Computed values

Compound  Symmetry  System  Method  Remark  A_iso(¹⁷⁷Hf) [MHz]  ¹⁷⁷Hf dipolar HFC A_dip (A∥ = A_iso + 2A_dip) [MHz]
HfO2  Pca21  Al on Hf's site next to N on O's site, charge +1, spin 1/2, on the O site with 3 Hf at a mean 2.10 Å, about C1 symmetry, nucleus: Hf with 7 O at 2.05 to 2.27 Å, 3.06 Å from the atom with the most spin  DD-PBE0 on HSE06 geometries  the electron may be partly the host's own; the isotropic part lacks core polarization  27.3  2.29